We ran LAK on r²SCAN geometries on an In atom (bonded to 5 O; 3.46 Å from the defect) at interstitial H (charge -1; as H on metal; nearest metals Zn at 1.7 Å, Zn at 1.8 Å, In at 2.1 Å, In at 3.1 Å and In at 3.3 Å) in amorphous In-Ga-Zn-O (In:Ga:Zn = 2:1:1) (remark: such values missed their lab check, which had only other elements; a learned potential made the glass; usually not the lowest form at this charge) and found that its quadrupole coupling constant C_Q of ¹¹⁵In is -146 MHz.
When the reaction MoO(NH3)(OH)* → MoO(H2O)(NH2)* on Mo/N-terminated β-Mo2N(001) is calculated with harmonic transition-state theory on rev-vdW-DF2 (remark: this method missed its lab check on barriers; only an estimate, as no saddle converged), the log10 k$_{fwd}$ (s⁻¹) at 200 °C is -0.7, the log10 k$_{fwd}$ (s⁻¹) at 300 °C is 1.6, the log10 k$_{fwd}$ (s⁻¹) at 400 °C is 3.2 and the log10 of the reverse rate coefficient in s⁻¹ at 300 °C is 5.7.
We ran ωB97M-V/C-PCM//B3LYP-D4 on aqueous-phase scission of the silicon–oxygen bond in Si(OH)$_{2}$F-OSi(OH)$_{3}$ (a molecular model for SiO$_{2}$) by the OH⁻ ion (associative pathway, 4 additional explicit waters, etchant concentration 1 mol/L) (remark: this method missed its lab check) and found that its Gibbs free energy of the reactant complex relative to the separated reactants at 25 °C is -42.5 kJ/mol, its ΔG at 25 °C from the separated reactants to the first transition state (Si–O bond formation with hydrogen transfer) is -15.3 kJ/mol, its relative Gibbs energy of the intermediate adduct (25 °C, separated reactants taken as zero) is -50.8 kJ/mol, its relative free energy of TS2 at 25 °C (Si-O cleavage, separated reactants taken as zero) is -5.3 kJ/mol and its Gibbs free energy change from the separated reactants to the product complex at 25 °C is -32.0 kJ/mol.
When SiCl3N(CH3)2 adsorbed on Si-terminated C54-TiSi2(111) is calculated with detailed balance with unit sticking on rev-vdW-DF2 (remark: this method missed its lab check on binding energies), the desorption rate constant at 200 °C, log10(k/s⁻¹) is 11.2, the desorption rate constant at 300 °C, log10(k/s⁻¹) is 12.2 and the desorption rate constant at 400 °C, log10(k/s⁻¹) is 12.9.
When Na2CdPb [F-43m] (r2SCAN structure) is calculated with r²SCAN + spin-orbit coupling, the ballistic conductance per unit area across the (001) plane is 0.104 ×10¹⁵ S/m², the ballistic conductance per unit area across the (110) plane is 0.105 ×10¹⁵ S/m² and the ballistic conductance per unit area across the (111) plane is 0.107 ×10¹⁵ S/m².
When Cu impurity in titanium diboride [No. 191] (Δμ$_{i}$ ≤ 0 and vacancy E$_{f}$ ≥ 0 as the only bounds on the rich limits, no limits from other compounds) is calculated with optB86b-vdW on r²SCAN geometries (remark: the same calculation in r2SCAN missed its lab check; may not be converged with the cell's size; this route is in doubt), the equilibrium activation energy Q for diffusion via Ti vacancies in the Ti-rich limit, measured from its lowest-energy site is 13.18 eV and the activation energy for Ti-vacancy-mediated diffusion at equilibrium under B-rich conditions, referenced to the most stable site is 6.79 eV.
We ran RPBE//rev-vdW-DF2 on AlCp adsorbed on Al-terminated γ-TiAl(110) (remark: the same calculation in rev-vdW-DF2 missed its lab check) and found that its formation energy (against AlCp(g)) is -1.39 eV and its formation energy relative to Al(s), CH$_{4}$(g) and H$_{2}$(g) is 5.83 eV.
When F atom loss from gaseous BF$_{2}$Cl to form BFCl is calculated with CCSD(T)//ωB97X-D3(BJ) (remark: not checked against measurements), the bond cleavage energy at 0 K is 7.23 eV.